Simulation summary

| Formula | Space group | System | Method | Remark | Result |
|---|---|---|---|---|---|
| Pt2AgS4 (platinum silver sulfide) | P2/m | Br substitutional on S (next to 2 Ag and 2 Pt), 1 in 16 | rVV10 | - | computed HOMO-LUMO gap 0.000 eV |
| cubic Laves phase UIr2 | - | Y substitutional on U, 1 in 8 | r²SCAN | doubtful | net μ_spin per cell 14.42 μB |
| W2Co3 intermetallic | Fdd2 | - | r²SCAN | - | ΔEf 0.24 eV per atom |
| MgRh2Si (magnesium rhodium silicide) | Fm-3m | (110) face, 4.2 Å film | PBEsol+DMFT | - | largest paramagnetic-state d-shell local moment at long times 0.045 μB; maximum equal-time d-shell moment 1.087 μB; mass enhancement factor 1.106 |
| Ag3Al intermetallic | C2/m | (100) face, 4.0 Å film | GGA-PBEsol | doubtful: the cells may differ in a second way, such as a distortion that only some of them made, so their differences needn't come from the stated change | γ_surf 1.14 J/m² |
| NbMo3S4Se4 | Pmm2 | Sb substituting for Se (next to 3 Mo), 1 in 8 | rev-vdW-DF2 | doubtful: it includes the strain energy of another functional's geometry | substitutional energy 1.94 eV |
| CoNi2Al4 intermetallic | C2/m | (100) face, 8.8 Å film | r²SCAN | - | γ_surf 1.66 J/m² |
| Na2CdTiO4 | I-4 | - | MACE-MPA-0 (machine-learned potential) | without LO-TO splitting | top zone-centre optical mode 700 cm^-1 |
| perovskite InCrO3 | - | (001) face, 5.2 Å film | r2SCAN+rVV10 | not the ground state | total magnetic moment per atom 0.60 μB/atom |
| Ti2Co2Ni2GaAl | P-4m2 | neutral vacant Co site, 32-atom cell, from the pure elements | GGA-PBEsol | - | formation energy 0.92 eV |
| Cd3AlGa2Bi3Te3 | Cm | - | GGA-PBEsol | - | K0 41 GPa |
| Au3Cu2 | I4/mmm | Pt substituting for Cu, 1 in 10 | r2SCAN+rVV10 | - | density of states within about 0.4 eV of the Fermi energy 0.271 states/eV per atom |
| CrFe5Ni6 intermetallic | C2/m | (100) face, 18.2 Å film | GGA-PBEsol | doubtful | average nearest-neighbor distance ⟨dNN⟩ 2.432 Å; slab thickness between the outermost nuclei 16.12 Å; separation of the closest pair of atoms 2.401 Å |
| Zr2Sn4S5ClSe6 | Cm | far pair | r2SCAN+D3(BJ) | - | shortest Cl–Cl distance 7.227 Å |
| BaY2NiO5 (barium yttrium nickel oxide) | Immm | (100) face, 5.6 Å film | r²SCAN | not the ground state; doubtful: two programs disagree under PBEsol | largest atomic spin magnetic moment 1.635 μB |
| BaCaSc8Ga10 intermetallic | I4/mmm | - | r²SCAN | - | ΔEf -0.58 eV per atom |
| CsSnBi | P63mc | - | GGA-PBEsol | - | modulus of rigidity (Hill average) 11.87 GPa; isotropic Young's modulus in the Voigt–Reuss–Hill (VRH) scheme 30.02 GPa; elastic constant C11 37.02 GPa; elastic constant C12 16.55 GPa; elastic constant C13 13.00 GPa; elastic constant C33 32.99 GPa |
| Hf2AlN (hafnium aluminum nitride) | R-3m | (11-20) face, 4.7 Å film | HSE | doubtful: it includes the strain energy of another functional's geometry | γ_surf 2.01 J/m² |
| Ba2Se3 (barium selenide) | P-1 | (010) face, 14.7 Å film | HSE | - | computed band gap 2.34 eV |
| Sc5Si2Sb | Fmmm | neutral vacant Sb site, 32-atom cell, from the pure elements | r²SCAN | - | formation energy 4.52 eV |
| NiTi | Pnma | (001) surface, 10.1 Å film | r²SCAN | - | γ_surf 2.28 J/m² |
| La6Rh10Pt2Ga3As9 | C2 | close pair | GGA-PBEsol | doubtful: the cells may differ in a second way, such as a distortion that only some of them made, so their differences needn't come from the stated change | pairwise interaction energy ΔE_int (positive = repulsive) -0.219 eV |
| Hf3TiAl8 intermetallic | R3m | Zr substitutional on Hf (next to 12 Al, 1 Hf and 3 Ti), 1 in 12 | r²SCAN | - | substitutional energy -0.28 eV |
| GaB2P3 | P3m1 | neutral vacant P site (site 5 of 6), 48-atom cell | r²SCAN | doubtful: the result may have an error that comes from the set-up or the analysis | average outward breathing displacement of the defect's nearest neighbours 0.827 Å |